| Formula | System | Method | Remark | Removal energy at the easiest site found, with any ligands taken from the surface [eV] |
|---|---|---|---|---|
| F-covered InP(110) at a coverage of 12.2 F atoms/nm², starting from the clean surface | removal of one surface atom as InF3(g), 1.47 nm² surface cell | r²SCAN+rVV10 | not checked against measurements; a rebuilt layer, which a real surface needn't reach; an upper bound | 5.41 |
| initially bare TiN(100), after replacing 5.6 N per nm² by O | removal of one surface atom as NO(g), 0.71 nm² cell | rev-vdW-DF2//r²SCAN+rVV10 | not checked against measurements; an upper bound; r2SCAN+rVV10's magnetism here may be an artefact | 10.56 |
| initially bare Ru(0001), after adsorbing 15.9 O per nm² | removal of one surface atom as Ru(g), 0.76 nm² cell | rev-vdW-DF2//r²SCAN+rVV10 | not checked against measurements; an upper bound | 8.79 |
| Ir(111) + 1.3 F/nm² (adsorbed on the bare surface) | removal of one surface atom as IrF(g), 0.76 nm² surface cell | rev-vdW-DF2//r²SCAN+rVV10 | not checked against measurements; an upper bound | 8.56 |
| previously bare (111) facet of bixbyite-phase In2O3 on which O atoms at an areal density of 3.4 nm⁻² have each been replaced with 2 F | removal of one surface atom as InF3(g), 1.78 nm² surface cell | RPBE//r²SCAN+rVV10 | not checked against measurements; a rebuilt layer, which a real surface needn't reach; an upper bound | 3.77 |
| restructured bare (001) surface of monoclinic HfO2 following uptake of 11.4 HF per nm² | removal of one surface atom as H2O(g), 1.05 nm² surface cell | rev-vdW-DF2//r²SCAN+rVV10 | not checked against measurements; a rebuilt layer, which a real surface needn't reach; an upper bound | 0.82 |
| Cl-adsorbed Si(100) (θ = 8.5 Cl/nm², clean starting surface: p(2×2), buckled dimers) | removal of one surface atom as SiCl2(g), 1.18 nm² surface cell | HSE06//r²SCAN+rVV10 | not checked against measurements; a rebuilt layer, which a real surface needn't reach; an upper bound | 1.31 |
| originally adsorbate-free Ge(100) with buckled dimer rows in p(2×2) order, with 6.3 HBr nm⁻² added by adsorption | removal of one surface atom as GeBr2(g), 1.28 nm² surface cell | r²SCAN+rVV10 | not checked against measurements; a rebuilt layer, which a real surface needn't reach; an upper bound | 1.91 |
| surface of amorphous InGaZnO4, initially clean, with HF adsorbed at an areal density of 6.0 nm⁻² | removal of one surface atom as H2O(g), 1.16 nm² surface cell | r²SCAN+rVV10 | not checked against measurements; a rebuilt layer, which a real surface needn't reach; an upper bound; one patch of a glass that a learned potential made | 1.56 |
| 4H-SiC(0001), with one H on each top Si atom, after adsorbing 2.0 HCl per nm² | removal of one surface atom as SiH3(g), 0.98 nm² surface cell | RPBE//r²SCAN+rVV10 | not checked against measurements; a rebuilt layer, which a real surface needn't reach; an upper bound; on the hexagonally stacked one of this polytype's two terraces | 2.67 |
| initially bare Mo(110), after adsorbing 28.6 F per nm² | removal of one surface atom as MoF4(g), 0.84 nm² cell | rev-vdW-DF2//r²SCAN+rVV10 | not checked against measurements; a rebuilt layer, which a real surface needn't reach; an upper bound | 2.78 |
| anatase TiO2(101) with 5.2 HF per nm² adsorbed on the clean surface | removal of one surface atom as H2O(g), 1.16 nm² surface cell | r²SCAN+rVV10 | not checked against measurements; an upper bound | 1.47 |
| rutile SnO2 with 4.7 substitutions per nm² (2 Cl for one O) on its originally clean (110) facet | removal of one surface atom as SnCl4(g), 1.29 nm² surface cell | r²SCAN+rVV10 | not checked against measurements; an upper bound; sensitive to the slab's thickness | 4.56 |
| single-layer MoS2 after substitution of 8.6 S/nm² by F | removal of one surface atom as SF4(g), 1.40 nm² surface cell | rev-vdW-DF2//r²SCAN+rVV10 | not checked against measurements; a rebuilt layer, which a real surface needn't reach; an upper bound; its electronic state is in doubt | 13.56 |
| initially bare Si0.5Ge0.5(100), with buckled dimers (p(2×2)), after adsorbing 9.8 Br per nm² | removal of one surface atom as GeBr(g), 1.23 nm² surface cell | rev-vdW-DF2//r²SCAN+rVV10 | not checked against measurements; a rebuilt layer, which a real surface needn't reach; an upper bound; one random arrangement of the alloy | 3.55 |
| initially bare Al(110), after adsorbing 6.7 Br per nm² | removal of one surface atom as AlBr3(g), 0.90 nm² cell | rev-vdW-DF2//r²SCAN+rVV10 | not checked against measurements; an upper bound | 1.72 |